First-principles data

[RPBE//rev-vdW-DF2] *CH3C(C)CHC + *O → *CH2C(C)CHC + *OH on Ru(0001) (remark: not checked against measurements): reaction energy E_rxn, non-interacting separate adsorbates = 0.83 eV
[optB88-vdW//rev-vdW-DF2] reaction AlH(Me-amd)* → Al(Me-amd)* + H* on Al/Rh-terminated RhAl(110), Me-amd: N,N'-dimethylacetamidinate (remark: this method puts whole depositions too far uphill): reaction energy E_rxn, non-interacting separate adsorbates = -0.01 eV
[r²SCAN+rVV10//rev-vdW-DF2] reaction Ti(cyclo[CCHCHCHCHCH])* → Ti* + cyclo[CCHCHCHCHCH]* on Si-terminated TiSi(210) (axes b < c < a) (remark: this method puts whole depositions too far uphill): reaction energy E_rxn, non-interacting separate adsorbates = 1.89 eV
[rev-vdW-DF2//r²SCAN+rVV10] a-Al2O3 (7.2 OH/nm²), reaction O-H* + MoOF4 → O-MoOF3* + HF at a full inhibitor layer of aniline (bound by aniline + OH* → C6H6N* + H2O; 4.5 per nm²), 1.11 nm² cell (remark: not checked against measurements; includes a rearrangement of the surface; one patch of a glass that a learned potential made; other bonds change too; the slab has a lower form): E(separated products) − E(separated reactants) = 0.03 eV